First-principles data

r2SCAN+D4 predicts that cubic AsCl$_{5}$ [P$\bar{4}$3m] has a magnetic moment of 0.00 μB/atom.
r2SCAN+rVV10 predicts that RbCuBr2Cl3 [C2/c] has a magnetic moment of 0.00 μB/atom.
r²SCAN gives trigonal Sr-Mn-Cu-Bi compound SrMn$_{3}$Cu$_{2}$Bi$_{4}$ [P$\bar{3}$m1] a magnetic moment of 1.30 μB/atom.
r²SCAN predicts that trigonal Zr-Ti-Ta compound Zr$_{2}$Ti$_{6}$Ta [P3m1] has a magnetic moment of 0.08 μB/atom.